DFT results

AP-bilayer AlSe of the GaSe type in AbbA CbbC stacking, site order: bottom to top, uppercase = anion by HSE06-D3(BJ) on r2SCAN+rVV10 geometries (remark: not checked against measurements; sensitive to the layer spacing, which this method didn't relax) → energy difference from the AbbA BaaB stacking 0.12 meV per unit cell
antiparallel bilayer of GaSe-type InS with its upper layer shifted 5/6 of the cell's long diagonal from AbbA AccA stacking, sites lettered from the bottom, anions in capitals, AbbA BaaB is at 1/3 by r2SCAN+rVV10 (remark: not checked against measurements) → energy difference from the AbbA BaaB stacking 57.10 meV per unit cell, interlayer distance between facing atomic planes 3.447 Å
a bilayer of GaSe-type GaInTe2 (Te-Ga-In-Te from the bottom) on GaSe-type GaInTe2 (Te-In-Ga-Te from the bottom) midway between AbbA BaaB and AbbA CbbC stacking, sites lettered from the bottom, anions in capitals by HSE06-D3(BJ) on r2SCAN+rVV10 geometries (remark: not checked against measurements; sensitive to the layer spacing, which this method didn't relax) → energy difference from the AbbA BaaB stacking 27.59 meV per unit cell
antiparallel bilayer of GaSe-type AlS on GaS midway between AbbA BaaB and AbbA CbbC stacking, registry given bottom first, anions in caps, strained to a shared lattice constant a by optB86b-vdW (remark: not checked against measurements) → energy difference from the AbbA BaaB stacking 12.80 meV per unit cell, interlayer distance between facing atomic planes 3.270 Å, electrostatic potential difference (vacuum above minus vacuum below) 25.2 mV
bilayer of GaSe-type GaInSe2 (Se-Ga-In-Se from the bottom) in AbbA AccA stacking, site order: bottom to top, uppercase = anion by HSE06-D3(BJ) on r2SCAN+rVV10 geometries (remark: not checked against measurements; sensitive to the layer spacing, which this method didn't relax) → energy difference from the AbbA BaaB stacking 113.48 meV per unit cell